Calculated properties

- CdHg3Zn4S8 in P3m1: r2SCAN elastic constant C13 47.14 GPa, elastic constant C33 125.2 GPa, elastic constant C44 18.83 GPa, Poisson's ratio (Hill average) 0.350, longitudinal speed of sound in a polycrystal 4.106 km/s, transverse speed of sound in a polycrystal 1.973 km/s
- FI2La in R3m: rev-vdW-DF2 elastic constant C13 7.89 GPa, elastic constant C33 27.19 GPa, elastic constant C44 6.43 GPa, Poisson's ratio (Hill average) 0.282
- LaSe4V in I41/a: r2SCAN elastic constant C13 44.14 GPa, elastic constant C33 71.14 GPa, elastic constant C44 15.85 GPa, Poisson's ratio (Hill average) 0.383, longitudinal speed of sound in a polycrystal 3.794 km/s, transverse speed of sound in a polycrystal 1.650 km/s
- ZrIr2Pt in P4/mmm: r2SCAN elastic constant C13 201.9 GPa, elastic constant C33 427.7 GPa, elastic constant C44 196.3 GPa, Poisson's ratio (Hill average) 0.256, longitudinal speed of sound in a polycrystal 5.271 km/s, transverse speed of sound in a polycrystal 3.020 km/s
- MoNi2Ga in P4/mmm: PBEsol elastic constant C13 184.6 GPa, elastic constant C33 265.1 GPa, elastic constant C44 138.1 GPa, Poisson's ratio (Hill average) 0.317, longitudinal speed of sound in a polycrystal 5.938 km/s, transverse speed of sound in a polycrystal 3.075 km/s
- NScTi2 in R-3m, using the Ti2GaN cell parameters: HSE06 elastic constant C13 124.6 GPa, elastic constant C33 414.5 GPa, elastic constant C44 43.73 GPa, Poisson's ratio (Hill average) 0.336, longitudinal speed of sound in a polycrystal 7.886 km/s, transverse speed of sound in a polycrystal 3.919 km/s
- ordered In0.5Al0.5P0.5As0.5 in P3m1: optB88-vdW elastic constant C13 31.04 GPa, elastic constant C33 134.5 GPa, elastic constant C44 27.35 GPa, Poisson's ratio (Hill average) 0.273, Vickers hardness (empirical estimate) 5.036 GPa, longitudinal speed of sound in a polycrystal 5.092 km/s
- AlPdSr2 in R3m: HSE06 elastic constant C13 12.74 GPa, elastic constant C33 27.59 GPa, elastic constant C44 4.59 GPa, Poisson's ratio (Hill average) 0.392, longitudinal speed of sound in a polycrystal 2.834 km/s, transverse speed of sound in a polycrystal 1.195 km/s
- ordered Ba0.5Sr0.5Al2O4 in P-31m: PBEsol elastic constant C13 57.01 GPa, elastic constant C33 152.5 GPa, elastic constant C44 47.46 GPa, Poisson's ratio (Hill average) 0.292, longitudinal speed of sound in a polycrystal 6.494 km/s, transverse speed of sound in a polycrystal 3.522 km/s
- TiFeGa in I4mm, on the lattice of VFeGa: r2SCAN elastic constant C13 208.8 GPa, elastic constant C33 268.9 GPa, elastic constant C44 96.06 GPa, Poisson's ratio (Hill average) 0.342, longitudinal speed of sound in a polycrystal 6.670 km/s, transverse speed of sound in a polycrystal 3.265 km/s
- Al4InNSb4 in I-4, at 1 GPa: r2SCAN elastic constant C13 56.79 GPa, elastic constant C33 105.9 GPa, elastic constant C44 49.43 GPa, Poisson's ratio (Hill average) 0.280, longitudinal speed of sound in a polycrystal 4.995 km/s, transverse speed of sound in a polycrystal 2.763 km/s
- Al5CoTi2 in P4/mmm: PBEsol elastic constant C13 83.71 GPa, elastic constant C33 212.6 GPa, elastic constant C44 101.6 GPa, largest spin moment on one atom 0.803 μB, magnetocrystalline anisotropy (positive for an easy axis) 0.006 meV/atom, magnetocrystalline anisotropy per volume (positive for an easy axis) 0.062 MJ/m³
- O9Si4Sr in P-6c2: r2SCAN elastic constant C13 99.30 GPa, elastic constant C33 328.9 GPa, elastic constant C44 69.99 GPa, Poisson's ratio (Hill average) 0.272, longitudinal speed of sound in a polycrystal 8.574 km/s, transverse speed of sound in a polycrystal 4.797 km/s
- S2Se4VZr2 in P3m1: rVV10 elastic constant C13 15.07 GPa, elastic constant C33 43.80 GPa, elastic constant C44 12.05 GPa, largest spin moment on one atom 1.281 μB, Poisson's ratio (Hill average) 0.259
- B2GaO6Y in R-3: PBEsol elastic constant C13 111.4 GPa, elastic constant C33 206.7 GPa, elastic constant C44 69.60 GPa, Poisson's ratio (Hill average) 0.310, longitudinal speed of sound in a polycrystal 7.719 km/s, transverse speed of sound in a polycrystal 4.051 km/s
- La2Mg in I4/mmm: HSE06 elastic constant C13 21.39 GPa, elastic constant C33 27.65 GPa, elastic constant C44 26.73 GPa, Poisson's ratio (Hill average) 0.235, longitudinal speed of sound in a polycrystal 3.187 km/s, transverse speed of sound in a polycrystal 1.876 km/s
- ordered Na0.5Li0.5VS2 in P-3m1: r2SCAN elastic constant C13 33.37 GPa, elastic constant C33 154.5 GPa, elastic constant C44 50.19 GPa, Poisson's ratio (Hill average) 0.211, longitudinal speed of sound in a polycrystal 6.801 km/s, transverse speed of sound in a polycrystal 4.116 km/s
- Sc2TeS in P4/mmm, on the lattice of Sc2TeSe: r2SCAN elastic constant C13 19.21 GPa, elastic constant C33 154.3 GPa, elastic constant C44 20.18 GPa, Poisson's ratio (Hill average) 0.272, longitudinal speed of sound in a polycrystal 4.944 km/s, transverse speed of sound in a polycrystal 2.765 km/s
- ordered Al0.75In0.25SF in P3m1: HSE06+D3 elastic constant C13 25.41 GPa, elastic constant C33 35.08 GPa, elastic constant C44 10.04 GPa, Poisson's ratio (Hill average) 0.309
- GaAl4N5 in I4/m: PBEsol elastic constant C13 172.7 GPa, elastic constant C33 429.8 GPa, elastic constant C44 287.9 GPa, Poisson's ratio (Hill average) 0.183, longitudinal speed of sound in a polycrystal 10.51 km/s, transverse speed of sound in a polycrystal 6.548 km/s
- tantalum diselenide in R3m, at 6 GPa: rVV10 elastic constant C13 37.58 GPa, elastic constant C33 131.8 GPa, elastic constant C44 26.85 GPa, Poisson's ratio (Hill average) 0.286
- NbPt2Ni in I4/mmm: GAM elastic constant C13 162.3 GPa, elastic constant C33 325.0 GPa, elastic constant C44 152.7 GPa, Poisson's ratio (Hill average) 0.274, longitudinal speed of sound in a polycrystal 4.912 km/s, transverse speed of sound in a polycrystal 2.740 km/s
- AsMgOY in P4/nmm: PBEsol elastic constant C13 41.80 GPa, elastic constant C33 111.1 GPa, elastic constant C44 20.98 GPa, Poisson's ratio (Hill average) 0.289, longitudinal speed of sound in a polycrystal 5.111 km/s, transverse speed of sound in a polycrystal 2.783 km/s
- InPd2Te in P-6m2: r2SCAN elastic constant C13 91.55 GPa, elastic constant C33 140.2 GPa, elastic constant C44 52.39 GPa, Poisson's ratio (Hill average) 0.376, longitudinal speed of sound in a polycrystal 3.990 km/s, transverse speed of sound in a polycrystal 1.779 km/s